compound; space group; system; functional; density of states within about 0.2 eV of the Fermi energy [states/eV per atom]
WGeSi; Cm; +2% equibiaxial strain in (001), other strain components zero; LDA; 0.223
InNbS4 (indium niobium sulfide); P-6m2; -; optB86b-vdW; 0.969